formula; system; functional; remark; molecular adsorption energy (negative if bound) [eV]
a-SiO2 with an OH site density of 4.1 sites/nm²; "HfCl4 adsorbed on a full inhibitor layer of (dimethylamino)trimethylsilane (bound by SiMe3(NMe2) + H* → SiC3H9* + C2H7N; 2.8 per nm²), cell footprint 1.45 nm²"; r2SCAN+rVV10; "not checked against measurements; one patch of a glass that a learned potential made; the slab has a lower form"; -0.53